Simulation summary

Task: estimate the DFT-r2SCAN result for MnFe in Pmmn.
Answer: largest on-site spin moment (sphere-integrated) 3.31 Bohr magnetons

Q: What does DFT-r2SCAN give for tetragonal MnPd14Al in No. 123?
A: The largest on-site spin moment (sphere-integrated) is 4.18 Bohr magnetons.

Q: What does DFT-r2SCAN give for monoclinic K3SrCm2O6 in No. 12?
A: The largest on-site spin moment (sphere-integrated) is 6.03 Bohr magnetons.

Task: estimate the r2SCAN+U result for orthorhombic Y2CrO5 in No. 62.
Answer: largest on-site spin moment (sphere-integrated) 1.57 Bohr magnetons and ΔE (lowest non-altermagnetic order minus lowest altermagnetic order) -0.5 meV per magnetic atom

Task: estimate the r2SCAN+rVV10 result for orthorhombic La3CoSb in No. 62.
Answer: largest on-site spin moment (sphere-integrated) 0.27 Bohr magnetons

Task: estimate the r2SCAN+U result for orthorhombic BiFeO4 in No. 65.
Answer: largest on-site spin moment (sphere-integrated) 4.00 Bohr magnetons

Q: What does DFT-r2SCAN give for tetragonal YCoC in No. 131?
A: The largest on-site spin moment (sphere-integrated) is 1.34 Bohr magnetons and the ΔE (lowest non-altermagnetic order minus lowest altermagnetic order) is -145 meV per magnetic atom.

Q: What does r2SCAN+U give for trigonal K3InNp2O9 in No. 164?
A: The largest on-site spin moment (sphere-integrated) is 1.05 Bohr magnetons.

Task: estimate the DFT-r2SCAN result for NbVPd2 in P4/mmm.
Answer: largest on-site spin moment (sphere-integrated) 1.43 Bohr magnetons

Task: estimate the DFT-r2SCAN result for orthorhombic FePSe in No. 31.
Answer: largest on-site spin moment (sphere-integrated) 1.02 Bohr magnetons, mean spin-splitting energy over the uppermost 1 eV of the occupied bands 0.087 eV, average spin splitting within 1 eV above the conduction band minimum 0.064 eV, maximal spin polarization P of the charge current 9 % and ΔE (lowest non-altermagnetic order minus lowest altermagnetic order) 4.7 meV per magnetic atom

Task: estimate the r2SCAN+U+rVV10 result for monoclinic RbCaCoBr5 in No. 15.
Answer: largest on-site spin moment (sphere-integrated) 2.62 Bohr magnetons

Task: estimate the DFT-r2SCAN result for tetragonal MgOs2O6 in No. 136.
Answer: largest on-site spin moment (sphere-integrated) 1.03 Bohr magnetons and ΔE (lowest non-altermagnetic order minus lowest altermagnetic order) -72 meV per magnetic atom

Q: What does DFT-r2SCAN give for Zr6FeRu5 in Immm?
A: The largest on-site spin moment (sphere-integrated) is 1.51 Bohr magnetons.

Task: estimate the r2SCAN+rVV10 result for orthorhombic HgUCl5 in No. 74.
Answer: largest on-site spin moment (sphere-integrated) 1.13 Bohr magnetons and ΔE (lowest non-altermagnetic order minus lowest altermagnetic order) -1.2 meV per magnetic atom

Task: estimate the r2SCAN+U result for rhombohedral K2MnSn3O8 in No. 160.
Answer: largest on-site spin moment (sphere-integrated) 4.17 Bohr magnetons

Q: What does DFT-r2SCAN give for cubic Rb2NaCrH6 in No. 225?
A: The largest on-site spin moment (sphere-integrated) is 2.22 Bohr magnetons.